Computed values

formula & space group & theory & result \\
\hline
Pt7Sn & Fm-3m & r2SCAN meta-GGA & cell parameter a 7.966 Å \\
Mg$_{2}$Sc$_{2}$Au$_{2}$AgZn & P-4m2 & SOGGA11 & density of states N(E) averaged over approximately E$_{F}$ ± 0.4 eV 0.516 states/eV per atom \\